{"compound": "LiIrO2", "space_group": "P-3m1", "method": "r²SCAN", "theoretical band gap [eV]": 2.12}